clean NiAl(110), MoF6 adsorbed, surface cell area 0.92 nm² | r2SCAN+rVV10 (remark: the adsorbed molecule has a nearly broken bond) | d_min(F_molecule–Al_surface) 1.78 Å | d_min(Mo_molecule–Ni_surface) 2.45 Å | d_min(Mo_molecule–Al_surface) 3.04 Å | maximum adsorption-induced Mo–F bond stretching in the molecule 21 % | net Bader charge on the adsorbed molecule -2.19 e